GaInN₂Ti₆ in P4/mmm, No. 123
functional: r2SCAN meta-GGA
reflectance (589 nm): 53.36 %
index of refraction n for 589 nm light: 4.150
Im(ñ) at 589 nm: 3.011
index of refraction n for 193 nm light: 1.302
Im(ñ) at 193 nm: 2.490

BaBiO3 in Pm-3m, at 4 GPa
functional: DFT (PBEsol)
reflectance (589 nm): 4.060 %
index of refraction n for 589 nm light: 1.495
Im(ñ) at 589 nm: 0.090
index of refraction n for 193 nm light: 2.388
Im(ñ) at 193 nm: 1.181

SeTeZn₂ in Pmmn, No. 59
functional: DFT (PBEsol)
reflectance (589 nm): 38.87 %
index of refraction n for 589 nm light: 4.189
Im(ñ) at 589 nm: 0.696
index of refraction n for 193 nm light: 1.148
Im(ñ) at 193 nm: 1.766

BiFNiPb in P4/nmm, No. 129, +1.5% uniaxial strain along [001], other dimensions held
functional: r2SCAN meta-GGA
reflectance (589 nm): 48.44 %
index of refraction n for 589 nm light: 3.019
Im(ñ) at 589 nm: 2.696
index of refraction n for 193 nm light: 1.058
Im(ñ) at 193 nm: 1.709